* α-In2Se3-prototype In2S3 bilayer (top layer fourfold side down, bottom layer fourfold side up) sliding from AcBbA BcCaB to AcBbA CaAbC, strain: +2% biaxial, stacking order: bottom → top, anions: uppercase: r2SCAN+rVV10 (remark: not checked against measurements) absolute electrostatic potential step across an isolated α-In2Se3-type In2S3 layer on this lattice 1.599 V, monolayer C11^2D 76.2 N/m, monolayer C12^2D 30.0 N/m